Crystal, Space group, Theory, Result
CuZr4Ge, P4/mcc, r2SCAN meta-GGA, volume per atom 20 Å³/atom
AlPdCaSi2, I-4m2, r2SCAN meta-GGA, ρ_calc 4.35 g/cc; energy relative to the most stable decomposition products -5 meV per atom; cohesive energy per atom 4.48 eV/atom; DOS at the Fermi level 0.21 per eV per atom
RhBa, Cmcm, r2SCAN+rVV10, ρ_calc 6.73 g/cc; energy relative to the most stable decomposition products 2 meV per atom; cohesive energy per atom 4.21 eV/atom; DOS at the Fermi level 0.64 per eV per atom
LiZnGaSe3, Cm, r2SCAN+rVV10, calculated Kane energy EP of the lowest direct interband transition 1.87 eV